Simulation summary

[PBEsol] GeO4Ti (P-42_1m, #113), (001)-oriented surface, film 17.6 angstroms in thickness: ionization potential (IP) = 5.76 eV
[PBEsol] LiNaSe (F-43m, #216), (110)-oriented surface, film 9.2 angstroms in thickness (remark: doubtful: the cells may differ in a second way, such as a distortion that only some of them made, so their differences needn't come from the stated change): ionization potential (IP) = 4.44 eV
[HSE06@PBE] SSeW (R3m, #160), 2D form, 2 ML (remark: doubtful): ionization potential (IP) = 5.81 eV
[PBE+D3(BJ)] Bi2InSbSe3Te3, neutral Sb on the Bi site (SbBi) (next to 4 Se and 2 Te) in a sheet, 20-atom simulation cell: ionization potential (IP) = 5.42 eV
[HSE06@PBE] BN, 2D form: ionization potential (IP) = 6.62 eV
[HSE06@PBE] Cd2SSe (P6_3mc, #186), (10-10)-oriented surface, film 7.3 angstroms in thickness: ionization potential (IP) = 6.28 eV
[LAK] cubic Na2S, (111)-oriented surface, film 7.5 angstroms in thickness: ionization potential (IP) = 4.30 eV
[LDA] Bi2Te3 (R-3m), sheet, 1 layer: ionization potential (IP) = 5.50 eV [expt.: Bi2Te3 (R-3m): ionisation energy 5.3 eV (photoemission threshold)]
[r2SCAN] Hf2ZrS4Se2 (C2/m), sheet, 2 layers: ionization potential (IP) = 6.29 eV
[PBE0@PBE] Al2AsSb (P3m1, #156), (11-20)-oriented surface, film 6.3 angstroms in thickness: ionization potential (IP) = 5.79 eV
[RPBE] wurtzite ClCu, (11-20)-oriented surface, film 7.4 angstroms in thickness: ionization potential (IP) = 5.04 eV
[PBE] AsCdIZn (R3m, #160), (11-20)-oriented surface, film 6.6 angstroms in thickness: ionization potential (IP) = 5.31 eV
[PBEsol+D3(BJ)] SeTeZn2 (P3m1, #156), (11-20)-oriented surface, film 8.4 angstroms in thickness: ionization potential (IP) = 5.55 eV
[LDA] Sn3PtSe8 (C2/m), sheet, 2 layers: ionization potential (IP) = 6.01 eV
[optB88-vdW] Al4As4GaSb (R3m, #160), (11-20)-oriented surface, film 4.1 angstroms in thickness: ionization potential (IP) = 5.48 eV
[HSE06@PBE] cubic CdS (F-43m, #216), (110)-oriented surface, film 6.3 angstroms in thickness: ionization potential (IP) = 6.57 eV [expt.: CdS (phase not stated): ionisation energy 6.7 eV (single crystal, (110) face, 1x1 surface)]
[PBEsol] BiNbTe4 (Pmn2_1, #31), (100)-oriented surface, film 3.8 angstroms in thickness: ionization potential (IP) = 5.51 eV
[LAK] GeO4Si (Pmn2_1, #31), (100)-oriented surface, film 8.3 angstroms in thickness: ionization potential (IP) = 7.29 eV
[PBE] LaTaO4 (Cmc21), (010) surface, 15.0 Å film: ionization potential (IP) = 6.12 eV
[PBE] Li4SSe (R-3m, #166), (11-20)-oriented surface, film 10.4 angstroms in thickness: ionization potential (IP) = 5.27 eV
[r2SCAN] Al2GaIn2P5 (Cm, #8), (010)-oriented surface, film 4.0 angstroms in thickness: ionization potential (IP) = 5.92 eV
[RPBE] CdMg2S4Zn (P3m1, #156), (11-20)-oriented surface, film 6.0 angstroms in thickness: ionization potential (IP) = 5.88 eV
[HSE06] BiCs5Sb2Sr2 (I4mm, #107), (100)-oriented surface, film 12.0 angstroms in thickness: ionization potential (IP) = 2.29 eV
[RPBE] orthorhombic ZnSiN2 (Pna21), (100) surface, 7.9 Å film: ionization potential (IP) = 5.45 eV
[PBE] Ta2O5 (Cmmm), (110) surface, 14.9 Å film: ionization potential (IP) = 6.46 eV
[PBE+D3(BJ)] Li2AgSb (Cmcm), (100) surface, 4.0 Å film: ionization potential (IP) = 2.81 eV
[r2SCAN] O4TiV (I-4m2, #119), (100)-oriented surface, film 3.8 angstroms in thickness: ionization potential (IP) = 5.03 eV
[rev-vdW-DF2] Sc2Ge2S5 (P-3m1), sheet, 1 layer: ionization potential (IP) = 6.25 eV
[LDA] Bi3SbTe6 (Pm), sheet, 1 layer: ionization potential (IP) = 5.46 eV
[RPBE] LaMg2O6Ta (R-3, #148), (11-20)-oriented surface, film 5.6 angstroms in thickness: ionization potential (IP) = 5.65 eV
[PBE] AlCu2InO4 (C2/m, #12), (010)-oriented surface, film 7.7 angstroms in thickness: ionization potential (IP) = 4.64 eV
[PBE+D3(BJ)] AlGaN2 (P-4m2, #115), (100)-oriented surface, film 11.0 angstroms in thickness: ionization potential (IP) = 5.58 eV